DD-PBE0 on HSE06 geometries run on monoclinic hafnia (space group P21/c), complex of magnesium substituting for hafnium and titanium substituting for hafnium, charge -1, spin 1/2, about C1 symmetry, nucleus: O with 3 Hf at 2.05 to 2.19 Å, 2.61 Å from the atom with the most spin (remark: this charge is never the stable one; the sign means little, as η is near 1) finished: ¹⁷O NQCC = 1.54 MHz
r2SCAN meta-GGA run on amorphous indium-zinc oxide (1:3 In:Zn), O atom (bonded to 2 In and 2 Zn; 2.61 Å from the defect) at interstitial H (charge -1; as a hydroxyl; nearest metals Zn at 2.4 Å, Zn at 2.7 Å, Zn at 2.7 Å, In at 2.8 Å and In at 2.9 Å) (remark: not checked against measurements; a learned potential made the glass; it may ionize in a larger cell; metals trap two of the electrons, and in HSE06 such forms are almost never as stable as charge +1; includes a lasting rearrangement of the glass; without the cell's charged background, about 0.2 eV higher per unit of positive charge; with the core hole its sign may differ) finished: initial-state O 1s core-level binding energy shift relative to the O average in the defect-free film = 0.11 eV, initial-state contribution to the O 1s binding energy shift, referenced to the same atom with no defect present = -0.09 eV
ωB97X-D3(BJ) run on gas-phase reaction SiF4 + CH3SH → SiF3SCH3 + HF finished: length of the reacting Si–F bond in the first reactant = 1.57 Å, Si-F Mayer BO (reacting bond, reactant 1) = 1.20, Hirshfeld stockholder charge of the first reactant's silicon atom = 0.69 e, r(H-S) for the reacting bond of reactant 2 = 1.34 Å, second-reactant Mayer bond order for the H–S bond that undergoes reaction = 0.98
a mean-field microkinetic model on optB88-vdW//rev-vdW-DF2 (worse than guessing on published processes) run on Ru thermal ALD on the Ru(10-11) surface with Ru(acac)3 as the precursor and O2 as the co-reactant, doses: 10 Pa for 2 s then 100 Pa for 10 s, with 5 s purges, acac: acetylacetonate (remark: this model missed its lab check; the precursor already loosens a ligand as it lands; the model has no sink for the precursor's carbon, so any that stays limits growth; saturation is unsure, as dense layers rebuild the surface; no growth of Ru, with solid RuO2 favoured; that may be false, as this functional puts deposition too far uphill) finished: net Ru gain per ALD cycle at a substrate temperature of 100 °C = 0.00 atoms/nm²